1. C11b Ti2Pd, Re-for-Pd substitution (Re_{Pd}), 1 of 9 replaced: optB88-vdW density of states within about 0.4 eV of the Fermi level 0.803 states/eV per atom
2. CeNiAlSi3 [Cmcm, #63]: r2SCAN (remark: doubtful: the average over energy may be far from the value at the Fermi level itself, and can even change the other way) density of states within about 0.4 eV of the Fermi level 0.697 states/eV per atom
3. Cu10Sn3 [P63/m]: r2SCAN density of states within about 0.4 eV of the Fermi level 0.214 states/eV per atom
4. Mg2Rh3In [P4/mmm, #123], Sn-for-In substitution (Sn_{In}), 1 of 4 replaced: WC density of states within about 0.4 eV of the Fermi level 0.461 states/eV per atom
5. Ca2PdNi3As4 [P-4m2, #115]: r2SCAN+SOC density of states within about 0.4 eV of the Fermi level 0.541 states/eV per atom
6. Au5Sn [R32], Mo substituting for Sn, 1 in 4: MS-B86bl density of states within about 0.4 eV of the Fermi level 0.424 states/eV per atom
7. PuS [Fm-3m], N substituting for S, 1 in 16: LDA density of states within about 0.4 eV of the Fermi level 2.703 states/eV per atom, spin polarisation near the Fermi level 85.50 %, net spin moment of the cell 86.3 μB, largest spin moment on one atom 4.742 μB
8. LuZn12 [C2/m, #12]: r2SCAN+D3(BJ)-ATM density of states within about 0.4 eV of the Fermi level 0.199 states/eV per atom
9. Rh3CoAl4 [P4/mmm, #123], neutral O at an interstitial site (O_{i}), supercell of 32 atoms: PBEsol density of states within about 0.4 eV of the Fermi level 0.288 states/eV per atom, spin polarisation near the Fermi level 3.44 %, net spin moment of the cell 0.814 μB, largest spin moment on one atom 0.284 μB
10. MgV2O4 [I41/amd], Bi substituting for Mg, 1 in 4: PBEsol (remark: not the ground state) density of states within about 0.4 eV of the Fermi level 0.572 states/eV per atom, spin polarisation near the Fermi level 74.42 %, net spin moment of the cell 16.61 μB, largest spin moment on one atom 1.704 μB
11. Sc2HfN3 [P-3m1, #164]: HISS density of states within about 0.4 eV of the Fermi level 0.143 states/eV per atom
12. rock-salt HfC [Fm-3m], Br substituting for C, 1 in 16: HSE06 density of states within about 0.4 eV of the Fermi level 0.161 states/eV per atom
13. Hf4Nb2Al3C3 [C2/c, #15], In-for-Al substitution (In_{Al}) (site 2 of 2), 1 of 6 replaced: PBEsol density of states within about 0.4 eV of the Fermi level 0.345 states/eV per atom
14. Ba3Ag2 [R-3, #148], Cs-for-Ba substitution (Cs_{Ba}) (14-fold site), 1 of 18 replaced: HSE06 density of states within about 0.4 eV of the Fermi level 0.838 states/eV per atom
15. V3Mo5N8 [P-6m2, #187]: PBEsol density of states within about 0.4 eV of the Fermi level 0.424 states/eV per atom
16. Pd3Au8 [C2/m, #12], Hg-for-Au substitution (Hg_{Au}) (site 3 of 4), 1 of 24 replaced: vdW-DF2 density of states within about 0.4 eV of the Fermi level 0.301 states/eV per atom
17. Ba2Mg17 [R-3m, #166], K-for-Ba substitution (K_{Ba}), 1 of 4 replaced: HSE06 density of states within about 0.4 eV of the Fermi level 0.452 states/eV per atom
18. Ba2Pd4SbBi3 [C222, #21], Ge-for-Bi substitution (Ge_{Bi}) (4-fold site), 1 of 9 replaced: r2SCAN+SOC density of states within about 0.4 eV of the Fermi level 0.505 states/eV per atom
19. NbSe5 [Cmcm, #63]: HISS (remark: doubtful) density of states within about 0.4 eV of the Fermi level 0.260 states/eV per atom
20. HfTiSe3Te [Pm], neutral Se vacancy (site 1 of 3), 24-atom cell: r2SCAN+D3(BJ) density of states within about 0.4 eV of the Fermi level 0.462 states/eV per atom
21. A15 niobium-tin [Pm-3n, #223], Ge-for-Sn substitution (Ge_{Sn}), 1 of 8 replaced: HISS density of states within about 0.4 eV of the Fermi level 0.859 states/eV per atom
22. BaY2Se3 [C2/m, #12]: PBEsol density of states within about 0.4 eV of the Fermi level 0.404 states/eV per atom
23. IrGe4 [P3121], Sn substituting for Ir, 1 in 6: PBEsol density of states within about 0.4 eV of the Fermi level 0.305 states/eV per atom
24. L12 FePd3 [Pm-3m, #221], Ag-for-Fe substitution (Ag_{Fe}), 1 of 8 replaced: PBEsol density of states within about 0.4 eV of the Fermi level 0.933 states/eV per atom, spin polarisation near the Fermi level -39.60 %, largest spin moment on one atom 3.310 μB
25. Si3C4 [Imm2, #44]: vdW-DF2 density of states within about 0.4 eV of the Fermi level 0.120 states/eV per atom
26. MgTi3C [Pm-3m, #221], Ag-for-Mg substitution (Ag_{Mg}), 1 of 7 replaced: HISS density of states within about 0.4 eV of the Fermi level 0.390 states/eV per atom
27. Heusler TiFe2Al, neutral Al-on-Fe antisite (Al_{Fe}), supercell of 32 atoms: r2SCAN density of states within about 0.4 eV of the Fermi level 0.681 states/eV per atom, spin polarisation near the Fermi level -65.42 %, net spin moment of the cell 6.199 μB, largest spin moment on one atom 1.444 μB
28. Hf4TiCrC4 [C2/m, #12]: mBEEF density of states within about 0.4 eV of the Fermi level 0.555 states/eV per atom
29. TaW3S5Se3 [Pm]: r2SCAN+D3(BJ)-ATM density of states within about 0.4 eV of the Fermi level 0.210 states/eV per atom
30. TiMoCu [P4/nmm, #129], neutral Mo-on-Cu antisite (Mo_{Cu}), supercell of 24 atoms: r2SCAN density of states within about 0.4 eV of the Fermi level 0.603 states/eV per atom
31. Mg4Pd5Bi4 [R3m], In substituting for Mg (13-fold site), 6.25% In: rev-vdW-DF2 density of states within about 0.4 eV of the Fermi level 0.343 states/eV per atom
32. LaNi2Pt2Ga6 [Amm2]: OFR2 density of states within about 0.4 eV of the Fermi level 0.379 states/eV per atom